First-principles data

| Formula | Symmetry | Case | Functional | Remark | Result |
|---|---|---|---|---|---|
| gaseous SiEt(NMe2)2 | - | name: bis(dimethylamido)(ethyl)silicon | binary-encounter-Bethe (BEB) theory on G0W0 levels//ωB97X-D3(BJ) | this method missed its lab check | maximum total electron-impact ionization cross section 27.4 Å² |
| rock salt Al0.67Sc0.33N with P on 4.17% of the anion sites | - | fully relaxed, single Al32Sc16P2N46 SQS | r2SCAN+rVV10 | - | effective coordination number (ECN) of Al 5.4; d_mean(Al), bond length 2.061 Å; effective coordination number (ECN) of Sc 5.8; d_mean(Sc), bond length 2.183 Å; effective coordination number (ECN) of N 5.6; d_mean(N), bond length 2.094 Å |
| amorphous Al2O3 film on a monolayer of MoS2 | - | Al atom (bonded to 3 O at 1.68 to 1.92 Å and 1 F at 1.77 Å; bonded to the added F; 2.5 Å into the amorphous Al2O3 from the interface) at an O dangling bond (backed by two Al) with F in place of the O (charge 0; 2.0 Å into the amorphous Al2O3 from the interface) in a stack | HSE06 on HSE06+D3(BJ) geometries | one small model of the interface | q_IAO(Al) in the ground state 1.42 e |
| α-Al2O3 | R-3c | F–Zn complex (F_O–Zn_Al), charge -1, spin 1/2, about C1 symmetry, nucleus: Al with 6 O at 1.85 to 1.98 Å, 4.71 Å from the atom with the most spin | r2SCAN on HSE06 geometries | this charge is never the stable one; the isotropic part lacks core polarization | isotropic component of the aluminum-27 hyperfine interaction 45.5 MHz; ²⁷Al anisotropic hyperfine constant b (A∥ = a + 2b) 1.59 MHz |
| amorphous In-Ga-Zn-O (In:Ga:Zn = 2:1:2) | - | O atom (bonded to 2 Ga and 2 Zn; 3.08 Å from the defect) at an O vacancy (charge +2; the missing O was bonded to 2 In and 1 Zn; nearest metals In at 2.2 Å, In at 2.3 Å, Zn at 2.5 Å, Zn at 2.9 Å and Ga at 3.5 Å) | LAK on r2SCAN geometries | such values missed their lab check; a learned potential made the glass | oxygen-17 quadrupolar coupling C_Q -3.04 MHz |
| Ta5N6 | P63/mcm | interstitial Pt | PBEsol on r2SCAN geometries | not checked against measurements | dissolution energy of Pt, referenced to bulk Pt 5.47 eV |
| H/4H-SiC(0001) (1 ML, Si on-top sites) | - | band of the symmetric Hf-N stretch of N bonded to two C and Hf (mixed with the rock of CH3 bonded to N; symmetric N-C stretch of CH3 bonded to N; one mode per cell) at the reacting site after the step Si-H* + Hf(NMe2)4 → Si-Hf(NMe2)3* + HNMe2, 1.0 nm² per periodic cell | rev-vdW-DF2 | the product may have lower forms | ω_harm 535 cm^-1 |
| anosovite-type Ta3N5 | - | interstitial Ag (Ag_i) | r2SCAN with HSE06 band edges | a lower state may be missing; a charge may not be stable; a further charge may be stable | highest stable charge q 3 e |
| MgO | - | Ti–H complex (Ti_Mg–H_i), charge +1, atom: Ti with 1 H at 1.56 Å and 6 O at 2.08 to 2.10 Å, part of the defect | r2SCAN ΔSCF | such values missed their lab check, which had only other elements | ΔEB(Ti 2p) relative to Ti_Mg (q = +2) -1.91 eV; Ti 2p initial-state CLS vs. Ti_Mg (q = +2) -1.88 eV; final-state component of the Ti 2p CLS (vs. Ti_Mg with q = +2) -0.03 eV |
| amorphous InGaZnO4 of low density (4.75 g/cm³) | - | In atom (neighbours O at 2.07, 2.10, 2.17, 2.17 and 2.41 Å; nearest metal Zn at 3.06 Å; 2.32 Å from the defect) at an O vacancy (charge +2; the missing O was bonded to 2 In and 1 Ga; nearest metals Ga at 2.1 Å, In at 2.3 Å, In at 3.2 Å, In at 3.2 Å and Zn at 4.0 Å) | r2SCAN ΔSCF | not checked against measurements; a learned potential made the glass; includes a lasting rearrangement of the glass; without the cell's charged background, about 0.2 eV higher per unit of positive charge | XPS chemical shift ΔEb of the In 3d level relative to its mean in the defect-free film 0.46 eV |
| the gas-phase dissociative electron attachment e⁻ + Co(acac)(CO) → Co(CO) + acac⁻ | - | acac: acetylacetonato | B2GP-PLYP-D3(BJ)//ωB97X-D3(BJ) | not checked against measurements | thermodynamic energy threshold E_thr at 0 K 2.13 eV |
| gaseous AlHI2 | - | name: hydridodiiodoaluminium | binary-encounter-Bethe (BEB) theory on G0W0 levels//ωB97X-D3(BJ) | not checked against measurements | electron-impact TICS at 70 eV 14.1 Å²; electron-impact TICS at 100 eV 12.7 Å²; electron-impact TICS at 200 eV 9.08 Å²; electron-impact TICS at 500 eV 4.91 Å²; electron-impact TICS at 1000 eV 2.88 Å² |
| rutile TiO2 | P4_2/mnm | Tc atom occupying a Ti lattice site (Tc_Ti), charge -2, spin 3/2, about Cs symmetry, nucleus: Ti with 6 O at 2.00 to 2.03 Å, 3.58 Å from the atom with the most spin | HSE06 | hardly checked against measurements for such a metal; this charge is never the stable one; much of the isotropic part may be the PAW potential's error; the orbital term is left out, and may be large | smallest-magnitude principal value of the ⁴⁷Ti hyperfine tensor 2.86 MHz; ⁴⁷Ti hyperfine matrix eigenvalue with the second-largest absolute value 6.82 MHz; largest-magnitude principal value of the ⁴⁷Ti hyperfine tensor 18.2 MHz; core spin-polarisation contribution to the ⁴⁷Ti Fermi contact term 16.1 MHz |
| short-circuited Ru(0001)/wurtzite AlN(0001)/Ru(0001) capacitor | - | 8 cation planes thick, hcp Ru strained to fit the film, abrupt single-domain model, with 1/3 N removed for each outermost cation at its top interface, polarized away from the top interface | LDA on r2SCAN+rVV10 geometries | not checked against measurements; includes any change in the interface's reconstruction | energy change from the stoichiometric interface (relative to N2 at 0 K, uncorrected) 2.98 eV per N removed |
| H at the Σ3(111)[1-10] coherent twin boundary in fcc Al | - | interstitial occupancy, solute areal density of 1.21×10¹⁴ cm⁻² | r2SCAN + Landauer transport | this method missed its lab check on pure metals' clean boundaries; the solute hardly binds there; the solute's site lies off the boundary plane; may not be converged; the boundary changed form in its last relaxation | additional specific resistance due to the solute 0.036 fΩ m²; area-specific resistance 0.172 fΩ m²; mean electron reflection probability 19.4 %; conductance per area from the Landauer formula 1.128 ×10¹⁵ S/m² |
| AlN | - | Ti–H complex (Ti_Al–H_i), charge +1, spin 1/2, about Cs symmetry, nucleus: N with 1 H at 1.03 Å, 3 Al at 1.96 to 1.98 Å and 1 Ti at 2.14 Å, 2.14 Å from the atom with the most spin | HSE06 | this charge is never the stable one | ¹⁴N HFC principal value Aii (lowest in magnitude) -0.87 MHz; principal component of A(¹⁴N) with the second-largest magnitude -3.14 MHz; ¹⁴N hyperfine A-tensor eigenvalue with the largest absolute value -4.61 MHz; core spin-polarisation contribution to the ¹⁴N Fermi contact term -0.84 MHz |
| interstitial oxygen in amorphous indium gallium zinc oxide (In:Ga:Zn = 4:2:3) | - | - | r2SCAN | a learned potential made the glass; not checked against measurements; it may sooner change its charge at most sites; a lower hop is often missed | standard deviation over sites of the lowest single-hop barrier (charge 0, the O-O bond passes to another pair of O) 0.21 eV |
| C | Fd-3m | Al on C's site next to Be on C's site, in its lowest form at each charge | r2SCAN | - | lowest eigenvalue of the elastic dipole tensor in charge state 0 (positive for lattice expansion) 8.5 eV; intermediate eigenvalue of the elastic dipole tensor in charge state 0 (positive for lattice expansion) 32.3 eV; maximum eigenvalue of the elastic dipole tensor Pij for q = 0 (positive = expansive) 40.7 eV |
| Zn-O bond cleavage in Zn(OH)(H2O)2-OIn(OH)2(H2O) (a cluster model for In, Ga, Zn or Sn oxides such as IGZO or ITO) by aqueous HCl | - | with 3 extra waters treated explicitly, 1 mol L⁻¹ preassembled etchant, metal first coordinates the incoming group | PBE0-D3(BJ)/SMD//B3LYP-D4 | this method missed its lab check; the change with temperature is unreliable; the metal has fewer neighbors than in many solids, so may react far more easily than its film; the metal may hold too few waters; ωB97M-V's barriers on metals are below measured ones; forms with a further bridge, which can be much lower, were left out | log10 of the pseudo-first-order Eyring rate constant per bond in s⁻¹ at 80 °C and 1 mol/L preassociated etchant 6.1 |
| non-crystalline HfAl2O5 | - | one Kr atom, most stable location in one simulation box, center-to-nearest-atom distance in undisturbed glass: 2.09 Å, shortest contact: Kr···O 2.62 Å | rev-vdW-DF2 on r2SCAN+rVV10 geometries | not checked against measurements; a learned potential made the glass; bonds of the glass change | solution energy (relative to the free gas, negative if bound) 2.90 eV |
| non-crystalline TiSi2O6 | - | one Xe atom | transition-state theory on rev-vdW-DF2 on r2SCAN+rVV10 geometries | not checked against measurements; a learned potential made the glass; uncertain by an order of magnitude or more; a real film may be far more permeable | log10 P (P in mol m⁻¹ s⁻¹ Pa⁻¹, dilute gas, 25 °C, median of 5 cells) -60.6; log10 P (P in mol m⁻¹ s⁻¹ Pa⁻¹, dilute gas, 200 °C, median of 5 cells) -43.6; log10 P (P in mol m⁻¹ s⁻¹ Pa⁻¹, dilute gas, 400 °C, median of 5 cells) -34.9; log10 P (P in mol m⁻¹ s⁻¹ Pa⁻¹, dilute gas, 900 °C, median of 5 cells) -26.2 |
| InP | F-43m | interstitial Li at the P core of the 90° Shockley partial, Burgers vector 1/6⟨112⟩, line along ⟨110⟩, glide plane (111), core structure: glide set, with the double-period reconstruction, one defect per 16.7 Å of line | HSE06 on r2SCAN geometries | not checked against measurements | stable q (core site, EF − EV = Eg/2) 1 e; thermodynamically stable defect charge state in bulk, midgap Fermi level 1 e |
| polar orthorhombic HfO2 | Pca2_1 | Si atom occupying a Hf lattice site (Si_Hf), overall spin moment 1 μB when the defect charge is -1, 0 μB when it is -2 | HSE06 + one-dimensional multiphonon theory | such values missed their lab check badly, and real capture can be far faster | direct NMP electron capture cross section, 300 K, charge state -1 7.4e-17 cm²; direct NMP electron capture cross section, 150 K, charge state -1 2.2e-17 cm²; direct NMP electron capture cross section, 450 K, charge state -1 1.2e-16 cm²; electron trapping coefficient at 300 K via direct multiphonon emission, trap charge state -1 prior to capture 6.3e-10 cm³/s; Ea of the electron capture cross section around 300 K, defect initially in charge state -1 0.03 eV |
| gaseous SeCl(NEt2)⁺ | - | doublet, cation of: chloro(diethylamido)selenium | ωB97X-D3(BJ) | the ion is at best metastable | zero-point vibrational energy 3.857 eV |
| indium gallium oxide (amorphous, 1 In per 5 Ga) | - | O atom (bonded to 1 In and 2 Ga; 3.08 Å from the defect) at an O vacancy (charge +2; the missing O was bonded to 4 Ga; nearest metals Ga at 2.1 Å, Ga at 2.3 Å, Ga at 2.4 Å, Ga at 2.7 Å and Ga at 3.1 Å) | HSE06 on r2SCAN geometries | such values missed their lab check; a learned potential made the glass; includes a lasting rearrangement of the glass | oxygen-17 quadrupolar coupling C_Q 5.30 MHz |
| GaAs | F-43m | fluorine interstitial at the Ga-core Lomer edge dislocation, Burgers vector 1/2⟨110⟩, line along ⟨110⟩, glide plane (001), core structure: 5/7 ring, one defect per 16.0 Å of line | dielectric-dependent r2SCAN hybrid on r2SCAN geometries | the same calculation in r2SCAN missed its lab check in Si; includes the potential of a charged line, which depends on the cell; the crystal between the cell's cores is strongly sheared | Eb to the dislocation, attraction positive, EF − E_VBM = 47% of Eg, q = +1 at the core and -1 in the bulk 1.91 eV |
| gaseous AlCl2(iPr-amd) | - | name: dichloro(N,N'-diisopropylacetamidinato)aluminium | B2GP-PLYP-D3(BJ)//ωB97X-D3(BJ) | not checked against measurements; the ion is at best metastable | vertical electron detachment energy of the anion 1.08 eV |
| α-AlF3(01-12), five-coordinated site | - | ligand transfer F* + B(CH3)3 → CH3* + BF(CH3)2, which hands CH3 to a top Al atom (originally bonded to 5 F), 1.92 nm² slab cell | ωB97M-V//r2SCAN+rVV10 | r2SCAN+rVV10 missed its lab check on barriers | Ea from the adsorbed state 0.70 eV; transition-state energy relative to the separated reactants 0.00 eV; reverse barrier from the adsorbed products 0.17 eV; overall barrier including desorption (largest rise from any state to a later one) 1.90 eV |
| HfO2:(Sc,V) in the polar Pca2₁ phase, on 3.12% and 3.12% of cation sites respectively | - | stress-free, one Hf30ScVO64 SQS, monodomain, 1 = long axis, 3 = polarization direction with fluorite as the nonpolar reference | LDA | not checked against measurements | elastic constant C44 87 GPa; elastic constant C55 81 GPa; elastic constant C66 132 GPa |
| unsupported 5-cation-layer Hf0.5Zr0.5O2 (111) slab cleaved from the monoclinic P21/c phase | - | Hf planes alternating with Zr planes, HCl coverage: 3 per 49 Å² cell on each face | r2SCAN+rVV10 | not checked against measurements; sensitive to the arrangement of H; the k-mesh can miss a band edge | ionisation energy (mean of both faces) 8.02 eV; electron affinity E_vac − EC (avg. of both sides) 4.61 eV |
| Os | P6_3/mmc | freestanding 1.08-nm-thick (0001)-oriented thin film, 5 layers of atoms, upper face decorated with ordered nitrogen adatoms at an areal density of 7.7 nm⁻² | PBEsol on rescaled r2SCAN geometries | this method missed its lab check on elements' work functions | average work function of the top and bottom surfaces 5.70 eV |
| bare hexagonal La2O3(0001) | - | ordered monolayer of the carboxylic acid C9H18O2 (R-COOH → RCOO* + H*, R = octyl, H* on a surface anion) | optB88-vdW on rev-vdW-DF2 geometries | this kind of calculation missed its lab check; at one density or more, includes a rearrangement of the surface | most stable coverage by energy per molecule (among 2.99, 3.74 and 4.99) 3.74 molecules/nm² |